Computed values

| Formula | Symmetry | Case | Theory | Result |
|---|---|---|---|---|
| Sr2BaGe3O9 | P4/mmm | (110) plane strained biaxially by +3% | DFT-r2SCAN | unit-cell parameter a 3.881 Å; cell parameter along the c axis 11.88 Å; theoretical density 6.261 g cm⁻³; nearest-neighbor distance averaged over all atoms 2.098 Å; shortest Ba–neighbor distance in the first coordination shell 2.686 Å; maximum distance from Ba to its first-shell neighbors 2.845 Å |
| YScAl2O6 | P21/c | at 7.5 GPa | DFT-PBEsol | maximum distance from O to its first-shell neighbors 1.862 Å; ΔV/V_0 -4.586 % |
| In3P2As | P3m1 | (0001) plane strained biaxially by -0.5% | SevenNet-l3i5 (machine-learned potential) | strain energy E_s 0.489 meV atom⁻¹; average in-plane stress (tensile positive) -0.583 GPa |
| cubic lead zirconate | Pm-3m | - | DFT-HSE06 | computed lowest direct band-gap energy E_dir 3.465 eV |